[r2SCAN+rVV10] La₇SbBr₁₂ [R3̄]: average La Bader charge = 1.60 e, average Sb Bader charge = -2.04 e, average Br Bader charge = -0.76 e
[r2SCAN+U] Sr₃LaFe₂Ta₂O₁₂ [P1]: average Sr Bader charge = 1.63 e, average La Bader charge = 2.16 e, average Fe Bader charge = 1.73 e, average Ta Bader charge = 2.95 e, average O Bader charge = -1.37 e
[r2SCAN+rVV10] KAgPuTe₃ [Cmcm]: electric field gradient (EFG) Vzz at potassium nuclei = -0.126 ×10²¹ V/m², asymmetry parameter η of the K EFG tensor = 0.33, abs(CQ) for K = 0.184 MHz, position of the highest-frequency peak in the potassium NQR spectrum = 0.094 MHz, electric field gradient (EFG) Vzz at silver nuclei = -2.04 ×10²¹ V/m², asymmetry parameter η of the Ag EFG tensor = 0.07
[DFT-r2SCAN] Pd₇B₃ [P6₃mc]: real part ε1 of the complex permittivity for 633 nm light = -3.6, Im(ε) at 633 nm = 15